Simulation summary

formula, symmetry, case, method, remark, result
zinc-blende Ge0.5Si0.5, F-43m, "Fe_{Si}, using elemental reference phases for the atomic chemical potentials", r2SCAN with HSE06 band edges, not checked against measurements, energy of defect formation with the Fermi level at the gap centre 2.15 eV; equilibrium charge state for a mid-gap Fermi level 0.00 e
monoclinic arsenic(III) telluride, -, "Hf_{As}, Wyckoff letter i, multiplicity 4, first shell of 6 Te, mean neighbour distance 2.87 Å, atoms exchanged with the pure elements", r2SCAN+rVV10 with HSE06 band edges, not checked against measurements, energy of defect formation with the Fermi level at the gap centre -2.49 eV; equilibrium charge state for a mid-gap Fermi level 1 e
orthorhombic lead zirconium oxide, -, "H_{O}, occupying the 4g lattice site, whose first shell has 2 zirconium and 1 lead atoms at 2.21 Å on average, with atoms taken from and returned to the pure elements", rev-vdW-DF2 with HSE06 band edges, not checked against measurements, energy of defect formation with the Fermi level at the gap centre 3.69 eV; equilibrium charge state for a mid-gap Fermi level 1 e
monoclinic hafnium dioxide, P2_1/c, "K_{i}, using elemental reference phases for the atomic chemical potentials", rev-vdW-DF2 with HSE06 band edges, a lower state may be missing; not checked against measurements, energy of defect formation with the Fermi level at the gap centre 4.25 eV; equilibrium charge state for a mid-gap Fermi level 1 e
rutile SnO2, P42/mnm, "Sc on Sn's site, with the pure elements as reservoirs", rev-vdW-DF2 with HSE06 band edges, not checked against measurements, energy of defect formation with the Fermi level at the gap centre -3.08 eV; equilibrium charge state for a mid-gap Fermi level -1 e
gallium monoarsenide (GaAs), -, "Ge_{Ga}, using elemental reference phases for the atomic chemical potentials", rev-vdW-DF2 with HSE06 band edges, not checked against measurements, energy of defect formation with the Fermi level at the gap centre 0.94 eV; equilibrium charge state for a mid-gap Fermi level 1 e
aluminium arsenide (AlAs), -, "N_{i}, using elemental reference phases for the atomic chemical potentials", HSE06, a lower state may be missing; not checked against measurements, energy of defect formation with the Fermi level at the gap centre 2.12 eV; equilibrium charge state for a mid-gap Fermi level 0.00 e; formation energy E_f of the defect with charge +1 for a Fermi level at the top of the valence band 1.86 eV; formation energy E_f of the defect with charge 0 for a Fermi level at the top of the valence band 2.12 eV; formation energy E_f of the defect with charge -1 for a Fermi level at the top of the valence band 3.33 eV; formation energy E_f of the defect with charge -3 for a Fermi level at the top of the valence band 6.74 eV
ordered Hf0.5Zr0.5O2, Cmmm, "Ga_{Zr}, using elemental reference phases for the atomic chemical potentials", r2SCAN with HSE06 band edges, not checked against measurements, energy of defect formation with the Fermi level at the gap centre 5.75 eV; equilibrium charge state for a mid-gap Fermi level -1 e
alpha-germanium(II) selenide, -, "Mg_{Ge}, using elemental reference phases for the atomic chemical potentials", r2SCAN+rVV10 with HSE06 band edges, not checked against measurements, energy of defect formation with the Fermi level at the gap centre -1.61 eV; equilibrium charge state for a mid-gap Fermi level 0.00 e
ordered Ga0.125Al0.875N, Cm, "As_{Al}, atomically ordered alloy, substitution at the 2a Wyckoff site, 4 neighbouring N atoms, average site–N distance 1.90 Å, atoms exchanged with the pure elements", HSE06, not checked against measurements, energy of defect formation with the Fermi level at the gap centre 5.44 eV; equilibrium charge state for a mid-gap Fermi level 2 e; formation energy E_f of the defect with charge +2 for a Fermi level at the top of the valence band 0.21 eV; formation energy E_f of the defect with charge 0 for a Fermi level at the top of the valence band 6.49 eV; formation energy E_f of the defect with charge -2 for a Fermi level at the top of the valence band 15.50 eV
ordered In0.75Al0.25As, P-43m, "N_{As}, ordered alloy, chemical potentials referenced to the elemental phases", r2SCAN+rVV10 with HSE06 band edges, not checked against measurements, energy of defect formation with the Fermi level at the gap centre 1.06 eV; equilibrium charge state for a mid-gap Fermi level 0.00 e
C40 moly disilicide, -, "Cu_{i}, using elemental reference phases for the atomic chemical potentials", HSE06, an unsure finite-size correction; a lower state may be missing; not checked against measurements, energy of defect formation with the Fermi level at the gap centre 4.11 eV; equilibrium charge state for a mid-gap Fermi level 1 e; formation energy E_f of the defect with charge +1 for a Fermi level at the top of the valence band 3.84 eV; formation energy E_f of the defect with charge 0 for a Fermi level at the top of the valence band 4.36 eV